Q: What does r2SCAN meta-GGA give for Pd solute at the Σ13 (320)/[001] symmetrical tilt grain boundary of fcc Cu (solute swapped for a Cu atom 1.7 Å from the plane of the boundary, one per 0.69 nm² of boundary area) (remark: this method missed its lab check)?
A: The ΔE_seg (bulk Cu substitutional reference, negative = exothermic segregation) is -0.13 eV.